rhombohedral Al2CaP2 in No. 166 was studied in PET-OMAD-S (machine-learned potential), where its enthalpy of formation equals -0.75 eV per atom.